Computed values

SrMgCd2Zn2 in P-3m1 by r²SCAN → density 5.557 g/cm³, mean distance to the nearest neighbour 2.871 Å, lattice constant a 4.624 Å, lattice constant c 7.546 Å, mean distance from the Cd site to its 7 nearest neighbours 2.863 Å
Sn2GeSSe5 in P3m1 by rVV10 → formation energy -0.23 eV/atom